Q: What does r2SCAN+rVV10 give for amorphous Ge34Si23Se43 (remark: a learned potential made the glass)?
A: The density is 4.15 g/cm³.

Q: What does r2SCAN give for amorphous Cu0.52Mo0.48 (remark: a learned potential made the glass)?
A: The density is 9.481 g/cm³, the mean coordination is 12.487, the mean bond length is 2.707 Å and the formation energy is 0.296 eV/atom.